Computed values

- L11 CoPt: r2SCAN Co 3d orbital occupancy per atom 7.7, centre of gravity of the occupied Co 3d states with respect to the Fermi energy -2.51 eV, Pt 5d orbital occupancy per atom 9.0, centre of gravity of the occupied Pt 5d states with respect to the Fermi energy -4.05 eV